First-principles data

Mn₂AsP₂ in P6₃/mmc by rev-vdW-DF2 -> energy of formation -0.17 eV per atom
ZnCuO₂ in P4̄m2 by SevenNet-l3i5 (machine-learned potential) -> energy of formation -0.89 eV per atom
SiSeBr₂ in C2/m by LDA (remark: doubtful: it includes the strain energy of another functional's geometry) -> energy of formation -0.30 eV per atom
Ge₂ZrTiO₈ in P4̄2m by PBE -> energy of formation -2.24 eV per atom
wurtzite zinc(II) sulfide in P6₃mc by PBE+D3(BJ) -> energy of formation -0.87 eV per atom [expt.: ZnS (phase not stated): formation enthalpy -205.6 kJ/mol (298 K)]
SnInBr₃ in Pnma by LDA -> energy of formation -0.98 eV per atom
Co₄Ni₃ in I4/mmm by MACE-MPA-0 (machine-learned potential) -> energy of formation 0.00 eV per atom
shandite-type Pb₂Rh₃Se₂ by r2SCAN -> energy of formation -0.39 eV per atom
MoSiC₂ in P3m1 by PBEsol -> energy of formation 0.28 eV per atom
Hf2Se3Te in P21/m by rSCAN (remark: doubtful: it includes the strain energy of another functional's geometry) -> energy of formation -1.39 eV per atom
Pt₂S₃Se in P3m1 by rev-vdW-DF2 -> energy of formation -0.44 eV per atom
AlBNSb in R3m by LDA (remark: doubtful: it includes the strain energy of another functional's geometry) -> energy of formation -0.05 eV per atom
Fe₂Mn in P3̄m1 by PET-OMat-S (machine-learned potential) -> energy of formation 0.07 eV per atom
GaScO₃ in P6₃/mmc by PBE -> energy of formation -2.68 eV per atom
VHfSi₂ in Pmmm by r2SCAN -> energy of formation -0.31 eV per atom
Sc5AlN6 in C2/m by r2SCAN+rVV10 (remark: doubtful: it includes the strain energy of another functional's geometry) -> energy of formation -2.10 eV per atom
Ga₂In₂Se₃Te in Fmm2 by vdW-DF-C09 -> energy of formation -0.47 eV per atom
HfTi3O8 in Cm by r2SCAN (remark: doubtful: it includes the strain energy of another functional's geometry) -> energy of formation -3.45 eV per atom
Ru₂Cl₃Br₃ in Amm2 by rev-vdW-DF2 -> energy of formation -0.62 eV per atom
VZr₂HfS₈ in P4̄m2 by PBE -> energy of formation -1.09 eV per atom
Mn₂Dy₃B₃C₃ in P6₃/m by PBE -> energy of formation -0.40 eV per atom
Cu₂Au₂NaP₄ in P3̄m1 by LDA -> energy of formation 0.00 eV per atom
In₃ScB₃ in R3m by PBE (remark: doubtful: it includes the strain energy of another functional's geometry) -> energy of formation 0.48 eV per atom
HfZrBa₂O₆ in Fm3̄m by LDA (remark: doubtful: it includes the strain energy of another functional's geometry) -> energy of formation -3.69 eV per atom